Simulation summary

Task: estimate the RPBE on rescaled r2SCAN geometries result for a free-standing 0.51 nm thick (110) film of copper (Cu) in No. 225 (4 monolayers) (remark: this method missed its lab check on elements' work functions).
Answer: work function 4.23 eV

Task: estimate the r2SCAN+rVV10 result for a fully strained (unrelaxed in-plane) epitaxial Co layer on Pt(110) (3 ML film) (remark: the slab's magnetism may be an artefact; two layers have merged into one denser, buckled layer).
Answer: work function Φ 4.79 eV, d_min between first-ML atoms and substrate Pt 2.52 Å, atoms-in-molecules (AIM) charge per atom of the first layer 0.36 e, abs(ms) per atom in the topmost layer, Hirshfeld partitioning 2.07 μ_B and d-band center of the topmost atomic layer (EF = 0) -2.02 eV

Task: estimate the rev-vdW-DF2 result for an adlayer of C6H6 on Ru(10-15) (1.69 nm² cell) (remark: a forced packing, past saturation).
Answer: work function at a coverage of 3.0 per nm² 3.54 eV and average Bader charge per adsorbate at a coverage of 3.0 nm⁻² -0.47 e

Q: What does r2SCAN+rVV10 give for initially bare Al(110), after adsorbing 2.2 H per nm² (0.90 nm² cell) (remark: this method missed its lab check on level shifts)?
A: The work function Φ is 4.57 eV and the Φ(modified) − Φ(unmodified) is 0.39 eV.

Q: What does rev-vdW-DF2 give for C6H6 adsorbed on Si-terminated tetragonal WSi2(112) (slab area 1.66 × 10⁻¹⁴ cm² per cell)?
A: The work function at a coverage of 2.4 per nm² is 4.22 eV and the average Bader charge per adsorbate at a coverage of 2.4 nm⁻² is -1.03 e.

Task: estimate the PBEsol on rescaled r2SCAN geometries result for a free-standing 0.63 nm diameter [110] nanowire of tantalum (Ta) in No. 229 (periodic cell containing 8 atoms) (remark: this method missed its lab check on elements' work functions).
Answer: work function 3.85 eV

Task: estimate the PBEsol on rescaled r2SCAN geometries result for a free-standing 1.42 nm thick (100) film of molybdenum (Mo) in No. 229 (9 monolayers) (remark: this method missed its lab check on elements' work functions).
Answer: work function 4.00 eV

Q: What does r2SCAN+rVV10 give for a fully strained (unrelaxed in-plane) epitaxial Ru layer on Ag(111) (3 ML film)?
A: The work function Φ is 4.84 eV, the d_min between first-ML atoms and substrate Ag is 2.85 Å, the atoms-in-molecules (AIM) charge per atom of the first layer is -0.02 e, the abs(ms) per atom in the topmost layer, Hirshfeld partitioning is 0.00 μ_B and the d-band center of the topmost atomic layer (EF = 0) is -1.43 eV.

Q: What does rev-vdW-DF2 give for an adlayer of atomic C on Al/Ni-terminated NiAl(110) (0.94 nm² cell) (remark: the surface itself rearranges; lies above a mixture of thinner and denser layers in rev-vdW-DF2)?
A: The work function at a coverage of 5.3 per nm² is 5.03 eV and the average Bader charge per adsorbate at a coverage of 5.3 nm⁻² is -1.67 e.

Task: estimate the rev-vdW-DF2 result for an overlayer of CH on Si-terminated TaSi2(10-12) (slab area 1.53 × 10⁻¹⁴ cm² per cell).
Answer: work function at a coverage of 5.9 per nm² 4.33 eV and average Bader charge per adsorbate at a coverage of 5.9 nm⁻² -1.55 e

Task: estimate the RPBE on rescaled r2SCAN geometries result for a free-standing 0.95 nm diameter [110] nanowire of molybdenum disilicide (MoSi2) in No. 139 (24-atom Mo8Si16 repeat unit) (remark: this method missed its lab check on elements' work functions; partly reconstructed from the ideal cut).
Answer: work function 4.29 eV

Task: estimate the rev-vdW-DF2 result for CH3C on CoSi2(110) with mixed Co/Si termination (slab area 1.21 × 10⁻¹⁴ cm² per cell) (remark: the surface itself rearranges).
Answer: work function at a coverage of 8.2 per nm² 3.87 eV, average Bader charge per adsorbate at a coverage of 8.2 nm⁻² -1.57 e, work function at a coverage of 9.9 per nm² 3.72 eV and average Bader charge per adsorbate at a coverage of 9.9 nm⁻² -1.62 e